Q: What does r2SCAN+U+rVV10 shifted to the HSE06 gap give for Rb2MnBr5 (I4mm)?
A: The refractive index for 589 nm light polarised normal to the c axis is 1.54 and the refractive index at 589 nm for light polarized along c is 1.44.